Compound	Symmetry	System	Theory	Remark	Unstable stacking energy, atoms relaxed only perpendicular to the fault plane [mJ/m²]
TiGe₂	Fddd	1/2[011̄](011) slip, glide-plane interlayer distance 2.18 Å, b the shortest and c the longest cell axis	RPBE on r2SCAN geometries	not checked against measurements	1163